Calculated properties

wet chemical oxidation of the Ga-As bond in GaAs (cluster model Ga(OH)2(H2O)-AsH2) by aqueous H2O2, 3 further explicit waters, etchant at 1 mol/L, multistep oxidation | LC-ωPBE-D3(BJ)/SMD//B3LYP-D4 (remark: this method missed its lab check; includes the metal's uptake of water; the metal may hold too few waters) | Gibbs energy of the reactant complex relative to the separated reactants (25 °C) -3.2 kJ/mol | Gibbs energy of the first transition state relative to the separated reactants (As-O forms, O-O breaks and 2 H transfers, 25 °C) 132.2 kJ/mol | Gibbs energy of the first intermediate relative to the separated reactants (with the bond whole and no new group other than water on the metal after the oxidant has split, 25 °C) -263.2 kJ/mol | Gibbs energy of the second transition state relative to the separated reactants (2 H transfers, 25 °C) -264.0 kJ/mol | Gibbs energy of the second intermediate relative to the separated reactants (with the bond whole and no new group other than water on the metal after the oxidant has split, 25 °C) -287.8 kJ/mol | Gibbs energy of the third transition state relative to the separated reactants (Ga-O forms and Ga-As breaks, 25 °C) -261.8 kJ/mol
amorphous In-Ga oxide (In:Ga = 1:5), Ga atom (neighbours O at 1.83, 1.84, 1.85 and 1.86 Å; nearest metal Ga at 3.01 Å; 6.86 Å from the defect) at an O vacancy holding one H (charge 0; as H on metal; the missing O was bonded to 1 In and 2 Ga; nearest metals Ga at 1.8 Å, In at 2.1 Å, Ga at 2.7 Å, Ga at 3.5 Å and Ga at 3.6 Å) | HSE06 on r2SCAN geometries (remark: not checked against measurements; a learned potential made the glass; it may ionize in a larger cell; this method's Ga and In couplings were 30 to 70% too small in two measured radicals; the isotropic part lacks core polarization; this form is never the stable one in HSE06) | isotropic ⁶⁹Ga hyperfine coupling 249 MHz | principal ⁶⁹Ga hyperfine value (smallest in size) 244 MHz | principal ⁶⁹Ga hyperfine value (middle in size) 245 MHz | principal ⁶⁹Ga hyperfine value (largest in size) 257 MHz
CH3CHNCH3(ads) on RhAl(110) with Al/Rh termination | optB88-vdW//rev-vdW-DF2 (remark: the same calculation in rev-vdW-DF2 missed its lab check on binding energies) | harmonic free energy of adsorption at 10 Pa (200 °C) 0.26 eV | harmonic free energy of adsorption at 10 Pa (300 °C) 0.54 eV | harmonic free energy of adsorption at 10 Pa (400 °C) 0.83 eV
diamond cubic Si (Fd-3m), Se on Si's site next to interstitial F, charge +1, C1 symmetry, local vibrational mode: the only one, mainly a stretch of Si-F | r2SCAN meta-GGA | harmonic wavenumber 817 cm-1 | harmonic wavenumber (64-site cell, one k-point) 824 cm-1 | harmonic wavenumber (³⁰Si in place of ²⁸Si at a Si 1.62 Å from the defect's F) 807 cm-1